DFT results

Within r2SCAN+rVV10, rhombohedral xenon dihydride (H2Xe) (R-3m) (without spin polarization) is found to have a mass density of 3.04 g/cc and a cohesion energy of 0.20 eV per atom.
Within HSE06, on the structure from r2SCAN, of the electrons alone, at long wavelengths, CsSbP2O7 (C2) is found to have a birefringence at the HSE06 level of 0.092 and a HSE06 refractive index of 1.607.
rhombohedral Hf3NH4 (R-3m) was studied in r2SCAN, intrinsic part, bands filled at 300 K, where its intrinsic spin Hall conductivity calculated with r²SCAN equals -592 ħ/e S/cm and its r2SCAN spin Hall conductivity with spin polarization parallel to the spin current equals 168 ħ/e S/cm.
Within HSE06 hybrid DFT, monoclinic CsRbHfO3 (P21/m) (temperature: 300) is found to have a c-axis lattice thermal conductivity at 300 K from the Boltzmann transport equation with HSE06 of 0.73 W m-1 K-1.
Within HSE06 hybrid DFT, Tl2Sr2O5 (Cmc21) is found to have a lattice thermal conductivity along the most conductive direction at 300 K from the Boltzmann transport equation with HSE06 of 2.16 W m-1 K-1.
orthorhombic Cu3Ge2 (Pnma) was studied in r2SCAN meta-GGA, where its mean atomic volume equals 14.0 Å3/atom.
Within Boltzmann equation in r2SCAN+U, NiO (Fm-3m) (temperature: 300) is found to have an average frequency-normalised phonon broadening at 300 K from r2SCAN+U Boltzmann transport calculations of 1.29 % and a coherence fraction κC/κL at 300 K (r2SCAN+U, BTE) of 0.35 %.
Within r2SCAN meta-GGA, rhombohedral alite (tricalcium silicate) is found to have a modulus of rigidity (G) of 54 GPa and a Young's modulus E of 139 GPa. In experiments on Ca3SiO5 (phase not stated), the Young's modulus is 135 GPa.
Within r2SCAN meta-GGA, a (001) slab of tetragonal CoZnInGa (P42nm) (without spin polarization) is found to have a surface energy σ of 1.28 J m⁻².
A (110) slab of cubic Pd2Al (Fm-3m) was studied in DFT (PBEsol), where its surface energy σ equals 1.59 J m⁻².
Within r2SCAN+rVV10, tetragonal RbTe2 (I4/mmm) is found to have a magnetic moment of 0.00 μ_B/atom.
rhombohedral potassium metaborate (KBO2) (R-3c) was studied in r2SCAN meta-GGA, where its E_form equals -2.47 eV per atom. As measured, it has a formation enthalpy of -981.6 kJ/mol (298.15 K).